According to r²SCAN, Ti(N3)Cl3 in Cm has an electronic contribution to the dielectric constant of 3.98.

According to HSE06, Au3Cs3Se4 in C2/m, No. 12 has a calculated band-gap energy of 1.49 eV.

At the r²SCAN+D4 level, La2MoO6 in I-42m, No. 121 (remark: without LO-TO splitting) shows a highest phonon wavenumber at q = 0 (without LO–TO splitting) of 958 cm⁻¹.

According to r²SCAN, Sc4Se4S in C2/m has a net magnetization of 0.00 Bohr magnetons per atom.

At the HSE06 level, AgGaSe4Zn2 in I-42m, No. 121 shows a calculated min. direct gap of 1.84 eV.

According to r²SCAN, O6Rb2TeW in R3m, No. 160 has a net magnetization of 0.00 Bohr magnetons per atom.

At the r²SCAN level, wurtzite BeS (temperature: 300, carriers: electrons, doping: 19) shows an electron mobility μe at 300 K along the second-highest-mobility axis (AMSET) of 441 cm²/Vs, a relative contribution of polar optical phonons to electron scattering in the pure crystal at 300 K of 81 %, a μe (n = 10¹⁹ cm⁻³, 300 K, AMSET) of 117 cm²/Vs, an electrical conductivity at an electron concentration of 10¹⁹ cm⁻³ and 300 K (AMSET) of 187 S/cm, a ZT at optimal n-type doping (T = 300 K, assumed κL) of 0.32 and an electron deformation potential of 3.2 eV.

According to r²SCAN, CrGeS4Tl in Pm, No. 6 has an atomic volume of 23.2 Å³/atom.

According to r²SCAN, La3Si6N11 in P4bm has an electronic dielectric permittivity εel (r2SCAN meta-GGA) of 5.13.

At the HSE06 level, AsCuTe2 in Cm, No. 8 shows a heat of formation of 0.01 eV/atom.

According to r²SCAN, Rb3NaF4 in R-3m has an E_coh per atom of 3.68 eV/atom.

According to r²SCAN+rVV10 with independent particles and HSE06's gap, where absorption reaches 1 per μm, Br2CaNa2Te in I4/mmm, No. 139 has an optical absorption edge taken at α = 1 μm⁻¹ of 3.20 eV.

At the PBEsol level, As2NaSn2 in R-3m, No. 166 shows an electron-phonon resistivity at 300 K along the direction of highest conductivity of 76.08 μΩ cm, a resistivity anisotropy ρ_max/ρ_min of 2.50, a resistivity due to phonon scattering at 77 K, calculated with Ziman's formula of 21.42 μΩ cm, a temperature coefficient of resistivity (TCR) due to electron-phonon scattering at 300 K of 0.34 % per K, an electron momentum relaxation time at 300 K (Drude model) of 6.2 fs and an unscreened plasma energy ħω_p calculated with the PBEsol functional of 2.89 eV.

At the the relaxation of a second structure type (r²SCAN) level, rutile TaO2 in P42/mnm (type: anatase) shows a change of volume to the anatase form of 0.2 % and a calculated change of the functional's gap to the anatase form of 0.00 eV.

According to r²SCAN, Au9Cd2 in P-1, No. 2 has a net magnetization of 0.00 Bohr magnetons per atom.

At the anisotropic Eliashberg theory in PBEsol level, BaRa5 in Cmmm, No. 65 shows a critical temperature within the anisotropic Migdal–Eliashberg formalism of 0.0 K.